{"formula": "amorphous InGaZnO4 surface model (OH coverage = 6.9 nm⁻²)", "case": "those unreacted O-H bonds that were held in place (5 per cell) around the step O-SiH2(NHtBu)* + H2O → O-SiH2(OH)* + tBuNH2 (earlier: SiH2(NHtBu)2 binds at O-H and loses NHtBu as tBuNH2), supercell cross-section 1.2 nm²", "xc": "finite-field PBEsol", "remark": "not checked against measurements; one small patch, and a learned potential made the glass; the product may have lower forms; each bond is taken as a local mode", "summed infrared intensity of their stretches (after the step, field normal to the surface) [km/mol]": 76}
{"formula": "H/Si(110) (H-capped everywhere but the reacting site)", "case": "those unreacted Si-H bonds that were held in place (7 per cell) around the step Cl* + H* → HCl(g) (at two bonded surface atoms (Si-Cl and Ge-H)), supercell cross-section 1.3 nm²", "xc": "finite-field PBEsol", "remark": "not checked against measurements; each bond is taken as a local mode", "summed infrared intensity of their stretches (before the step, field normal to the surface) [km/mol]": 46}
{"formula": "hydroxylated monoclinic HfO2(-111), with 2.3 terminal OH and 2.3 bridging OH per nm²", "case": "those unreacted O-H bonds that were held in place (3 per cell) around the step O-H* + SiMe3(NMe2) → O-SiMe3* + HNMe2, 1.3 nm² cell", "xc": "finite-field PBEsol", "remark": "not checked against measurements; the product may have lower forms; each bond is taken as a local mode", "summed infrared intensity of their stretches (after the step, field normal to the surface) [km/mol]": 41}
{"formula": "α-cristobalite SiO2(101) with 4.9 single silanols per nm²", "case": "those unreacted O-H bonds that were held in place (2 per cell) around the step Al-O-H* + HfCl4 → Al-O-HfCl3* + HCl (earlier: AlMe3 monomer binds at O-H and loses Me as CH4, then H2O replaces the grafted group's Me with OH, releasing CH4 (twice)), 1.6 nm² cell", "xc": "finite-field PBEsol", "remark": "not checked against measurements; the product may have lower forms; each bond is taken as a local mode", "summed infrared intensity of their stretches (after the step, field normal to the surface) [km/mol]": 327}